Simulation summary

Within LDA, a slab model of the (11-20) surface of TlPb (about 10 Å thick ({110} on the underlying cubic axes)) is found to have an average DOS within approximately ±0.2 eV of the Fermi level of 0.416 states/eV per atom.